Calculations on a free-standing (111) film of 5 cation layers cut from monoclinic (P21/c) HfO2 (with 1 HCl taken up on each face per 49 Å² cell) with r2SCAN+rVV10 (remark: not checked against measurements) yield a mean bond length of Cl bound to 1 cation (at the surface) of 2.48 Å, a mean Bader charge of Cl bound to 1 cation (at the surface) of -0.68 e, a mean bond length of O bound to 2 cations (at the surface) of 2.01 Å, a mean Bader charge of O bound to 2 cations (at the surface) of -1.27 e, a mean bond length of O bound to 3 cations (at the surface) of 2.12 Å and a mean Bader charge of O bound to 3 cations (at the surface) of -1.31 e.